Calculated properties

When cubic PdSeS in P2$_1$3, #198 is calculated with PBE (remark: doubtful: the cell and its end members may not have kept one structure), the mixing enthalpy with respect to Pa$\bar{3}$ PdSe$_2$ and Pa$\bar{3}$ PdS$_2$ is 16.71 meV atom⁻¹.

We ran PBE on rhombohedral ordered PdSe$_{0.25}$S$_{1.75}$ in R3, #146 (remark: doubtful: the cell and its end members may not have kept one structure) and found that its mixing enthalpy with respect to Pa$\bar{3}$ PdSe$_2$ and Pa$\bar{3}$ PdS$_2$ is 7.927 meV atom⁻¹.

When Pd4Se7S in R3 is calculated with PBE (remark: doubtful: the cell and its end members may not have kept one structure), the mixing enthalpy with respect to Pa$\bar{3}$ PdSe$_2$ and Pa$\bar{3}$ PdS$_2$ is 8.902 meV atom⁻¹.